crystal, symmetry, theory, result
CuTaGe, "Pnma, #62", r2SCAN, magnetic moment 0.0 μB per atom
AlNb₄C₂, "Cmcm, #63", r2SCAN, "spread of the superconducting gap over the Fermi surface in r2SCAN, with any correction for spin-orbit coupling 68 %; London penetration depth without defects in r2SCAN, with any correction for spin-orbit coupling 70 nm; coherence length without defects in r2SCAN, with any correction for spin-orbit coupling 344 nm; product of λ and the phonons' mean square energy in r2SCAN, with any correction for spin-orbit coupling 591 meV²; logarithmic mean energy of the phonons that couple in r2SCAN, with any correction for spin-orbit coupling 25.4 meV"
NiHfSi, "Pnma, #62", r2SCAN, density 10.20 g/cm³; energy above competing phases -45 meV/atom; cohesive energy 6.16 eV/atom; states at Fermi level 0.12 per eV per atom
ThHfN2, R-3m, "Ziman's formula (on r²SCAN's electron-phonon coupling, with PBEsol's spin-orbit correction)", "rise of the phonon-limited resistivity with temperature at 300 K in r2SCAN, with any correction for spin-orbit coupling 0.443 % per K"